Relaxed structures from a DFT study of CH3CH2CHC adsorbed on Si-terminated HfSi(210) (axes b < c < a)

They can include metastable forms and reference structures, such as a clean host or a free molecule. Learned potentials proposed many of the starting structures, and made any amorphous part.

A slab (C4H6Hf24Si24), relaxed in rev-vdW-DF2 with the first 20 atoms held:
58
Lattice="11.48 0 0 -4.7718 9.3161 0 0 0 25" pbc="T T F"
Si 0.788 1.233 6
Si 4.815 4.577 6
Si -1.598 5.891 6
Si 2.429 9.235 6
Hf 9.566 1.217 6.156
Hf 3.223 2.393 6.156
Hf 7.18 5.875 6.156
Hf 0.837 7.051 6.156
Hf 6.514 2.595 6.669
Hf 0.172 3.771 6.669
Hf 4.129 7.253 6.669
Hf -2.214 8.428 6.669
Si 4.923 0.411 6.825
Si 8.95 3.754 6.825
Si 2.537 5.069 6.825
Si 6.564 8.412 6.825
Si 2.329 3.303 8.543
Si 7.395 4.618 8.543
Si -0.057 7.961 8.543
Si 5.009 9.276 8.543
Hf 4.685 4.622 8.743
Hf 0.75 1.106 8.75
Hf -1.644 5.763 8.759
Hf 2.304 9.27 8.759
Hf 9.179 2.49 9.248
Hf 1.637 6 9.231
Hf 6.79 7.143 9.25
Hf 4.024 1.329 9.266
Si 0.085 3.753 9.339
Si 6.448 2.527 9.36
Si 4.064 7.18 9.362
Si -2.304 8.412 9.371
Hf 2.258 3.297 11.237
Hf 7.4 4.54 11.183
Hf -0.127 7.944 11.171
Hf 4.992 9.177 11.183
Si -0.184 2.081 11.265
Si 5.004 3.326 11.269
Si -2.525 6.732 11.374
Si 2.58 7.96 11.357
Hf 6.813 1.237 11.618
Hf -0.785 4.741 11.613
Hf 4.371 5.877 11.633
Hf 1.631 0.13 11.713
Si 1.611 5.825 12.031
Si 4.168 1.094 12.11
Si 9.059 2.559 12.071
Si 6.661 7.202 12.066
C 2.585 1.7 12.959
C 2.539 2.74 13.873
H 4.371 5.153 13.961
H 1.548 3.055 14.244
H 4.628 2.773 14.356
C 3.691 3.226 14.719
C 3.869 4.737 14.865
H 2.914 5.265 14.993
H 3.519 2.813 15.733
H 4.532 4.986 15.707

A slab (C4H6Hf24Si24), relaxed in rev-vdW-DF2 with the first 20 atoms held:
58
Lattice="11.48 0 0 -4.7718 9.3161 0 0 0 25" pbc="T T F"
Si 0.788 1.233 6
Si 4.815 4.577 6
Si -1.598 5.891 6
Si 2.429 9.235 6
Hf 9.566 1.217 6.156
Hf 3.223 2.393 6.156
Hf 7.18 5.875 6.156
Hf 0.837 7.051 6.156
Hf 6.514 2.595 6.669
Hf 0.172 3.771 6.669
Hf 4.129 7.253 6.669
Hf -2.214 8.428 6.669
Si 4.923 0.411 6.825
Si 8.95 3.754 6.825
Si 2.537 5.069 6.825
Si 6.564 8.412 6.825
Si 2.329 3.303 8.543
Si 7.395 4.618 8.543
Si -0.057 7.961 8.543
Si 5.009 9.276 8.543
Hf -1.636 5.762 8.748
Hf 2.298 9.28 8.745
Hf 0.744 1.104 8.759
Hf 4.688 4.612 8.757
Hf 4.025 1.343 9.239
Hf 9.177 2.483 9.246
Hf 6.794 7.148 9.245
Hf 1.637 5.989 9.262
Si -2.298 8.412 9.34
Si 6.45 2.524 9.357
Si 0.081 3.751 9.369
Si 4.062 7.183 9.359
Hf 2.254 3.297 11.176
Hf 7.377 4.519 11.181
Hf -0.13 7.953 11.245
Hf 5.015 9.194 11.183
Si -2.566 6.734 11.259
Si 2.613 7.989 11.288
Si -0.137 2.07 11.373
Si 4.962 3.308 11.353
Hf 1.608 0.084 11.615
Hf 6.754 1.227 11.619
Hf 4.422 5.901 11.62
Hf -0.765 4.771 11.718
Si 4.008 1.173 12.051
Si 9.043 2.537 12.063
Si 1.764 5.782 12.091
Si 6.677 7.213 12.066
C 0.173 6.336 12.972
C 0.095 7.372 13.884
H -2.018 7.241 14.239
H 1.003 7.905 14.205
C -1.114 7.614 14.75
H -1.247 8.698 14.916
H -0.864 5.82 15.964
C -0.959 6.907 16.106
H -0.062 7.259 16.637
H -1.832 7.098 16.748

A slab (C4H6Hf24Si24), relaxed in rev-vdW-DF2 with the first 20 atoms held:
58
Lattice="11.48 0 0 -4.7718 9.3161 0 0 0 25" pbc="T T F"
Si 0.788 1.233 6
Si 4.815 4.577 6
Si -1.598 5.891 6
Si 2.429 9.235 6
Hf 9.566 1.217 6.156
Hf 3.223 2.393 6.156
Hf 7.18 5.875 6.156
Hf 0.837 7.051 6.156
Hf 6.514 2.595 6.669
Hf 0.172 3.771 6.669
Hf 4.129 7.253 6.669
Hf -2.214 8.428 6.669
Si 4.923 0.411 6.825
Si 8.95 3.754 6.825
Si 2.537 5.069 6.825
Si 6.564 8.412 6.825
Si 2.329 3.303 8.543
Si 7.395 4.618 8.543
Si -0.057 7.961 8.543
Si 5.009 9.276 8.543
Hf -1.635 5.763 8.748
Hf 2.299 9.279 8.743
Hf 0.743 1.103 8.759
Hf 4.688 4.613 8.759
Hf 4.023 1.341 9.24
Hf 9.178 2.484 9.247
Hf 6.791 7.147 9.247
Hf 1.637 5.985 9.273
Si -2.3 8.411 9.339
Si 6.449 2.524 9.354
Si 0.085 3.749 9.363
Si 4.059 7.184 9.361
Hf 2.252 3.294 11.179
Hf 7.374 4.515 11.181
Hf -0.137 7.955 11.238
Hf 5.011 9.193 11.183
Si -2.574 6.732 11.26
Si 2.609 7.987 11.28
Si -0.137 2.063 11.373
Si 4.959 3.304 11.357
Hf 1.608 0.079 11.618
Hf 6.756 1.226 11.612
Hf 4.419 5.899 11.622
Hf -0.766 4.763 11.693
Si 4.008 1.166 12.057
Si 9.044 2.534 12.063
Si 1.765 5.774 12.132
Si 6.672 7.213 12.069
C 0.159 6.349 12.947
C -0.042 7.336 13.889
H -1.079 7.515 14.223
H 1.978 7.973 14.242
C 1.008 7.96 14.768
H 0.738 9.005 14.997
H 1.46 6.135 15.871
C 1.145 7.168 16.079
H 0.188 7.13 16.621
H 1.891 7.633 16.739

A slab (C4H6Hf24Si24), relaxed in rev-vdW-DF2 with the first 20 atoms held:
58
Lattice="11.48 0 0 -4.7718 9.3161 0 0 0 25" pbc="T T F"
Si 0.788 1.233 6
Si 4.815 4.577 6
Si -1.598 5.891 6
Si 2.429 9.235 6
Hf 9.566 1.217 6.156
Hf 3.223 2.393 6.156
Hf 7.18 5.875 6.156
Hf 0.837 7.051 6.156
Hf 6.514 2.595 6.669
Hf 0.172 3.771 6.669
Hf 4.129 7.253 6.669
Hf -2.214 8.428 6.669
Si 4.923 0.411 6.825
Si 8.95 3.754 6.825
Si 2.537 5.069 6.825
Si 6.564 8.412 6.825
Si 2.329 3.303 8.543
Si 7.395 4.618 8.543
Si -0.057 7.961 8.543
Si 5.009 9.276 8.543
Hf -1.635 5.762 8.747
Hf 2.299 9.279 8.744
Hf 0.745 1.102 8.759
Hf 4.687 4.613 8.757
Hf 4.024 1.343 9.234
Hf 9.177 2.481 9.244
Hf 6.794 7.148 9.245
Hf 1.635 5.988 9.271
Si -2.298 8.41 9.343
Si 6.449 2.524 9.352
Si 0.083 3.747 9.362
Si 4.06 7.183 9.359
Hf 2.25 3.302 11.18
Hf 7.373 4.515 11.18
Hf 5.013 9.19 11.183
Si 4.958 3.313 11.349
Si -2.571 6.727 11.258
Hf -0.14 7.949 11.257
Si 2.606 7.995 11.294
Si -0.134 2.059 11.376
Hf 1.617 0.077 11.628
Hf 6.753 1.232 11.614
Hf 4.413 5.905 11.622
Hf -0.774 4.748 11.697
Si 4.016 1.181 12.034
Si 9.043 2.53 12.061
Si 1.749 5.802 12.107
Si 6.673 7.207 12.064
C 0.145 6.32 12.963
C -0.095 7.29 13.916
H -2.408 9.104 14.097
H -2.103 6.634 14.262
H 0.715 7.932 14.297
C -1.362 7.299 14.736
C -1.984 8.661 15.023
H 3.527 0.072 15.391
H -1.107 6.829 15.708
H -2.802 8.583 15.754

A slab (C4H6Hf24Si24), relaxed in rev-vdW-DF2 with the first 20 atoms held:
58
Lattice="11.48 0 0 -4.7718 9.3161 0 0 0 25" pbc="T T F"
Si 0.788 1.233 6
Si 4.815 4.577 6
Si -1.598 5.891 6
Si 2.429 9.235 6
Hf 9.566 1.217 6.156
Hf 3.223 2.393 6.156
Hf 7.18 5.875 6.156
Hf 0.837 7.051 6.156
Hf 6.514 2.595 6.669
Hf 0.172 3.771 6.669
Hf 4.129 7.253 6.669
Hf -2.214 8.428 6.669
Si 4.923 0.411 6.825
Si 8.95 3.754 6.825
Si 2.537 5.069 6.825
Si 6.564 8.412 6.825
Si 2.329 3.303 8.543
Si 7.395 4.618 8.543
Si -0.057 7.961 8.543
Si 5.009 9.276 8.543
Hf 4.69 4.627 8.74
Hf 2.296 9.277 8.749
Hf 0.74 1.111 8.767
Hf -1.645 5.764 8.759
Hf 4.032 1.334 9.236
Hf 9.191 2.475 9.242
Hf 1.641 6 9.239
Si 6.452 2.532 9.347
Hf 6.786 7.142 9.262
Si 0.079 3.762 9.354
Si 4.065 7.188 9.376
Si -2.312 8.415 9.356
Hf 2.236 3.347 11.178
Si 4.931 3.297 11.23
Hf -0.134 8.007 11.181
Hf 4.961 9.23 11.174
Hf 7.348 4.555 11.258
Si -2.505 6.763 11.319
Si -0.151 2.095 11.358
Si 2.563 7.991 11.352
Hf 1.624 0.136 11.63
Hf 6.747 1.254 11.618
Hf -0.789 4.763 11.629
Hf 4.365 5.906 11.705
Si 4.015 1.2 12.06
Si 9.036 2.566 12.064
Si 1.614 5.853 12.063
Si 6.678 7.364 12.082
C 6.391 5.692 12.942
C 5.541 5.542 14.023
H 5.709 3.414 14.168
H 3.248 3.879 14.478
H 5.108 6.426 14.528
C 5.369 4.259 14.792
C 3.953 4.017 15.312
H 6.069 4.299 15.651
H 3.913 3.118 15.945
H 3.596 4.87 15.91
